AlGaY<sub>2</sub>N<sub>4</sub> [Cm, #8] was studied in GGA-PBE (remark: doubtful: it includes the strain energy of another functional's geometry), where its E<sub>form</sub> equals -1.23 eV atom⁻¹.
B<sub>2</sub>PSb [P3m1, #156] was studied in RPBE, where its volume per atom equals 15.4 Å³/atom.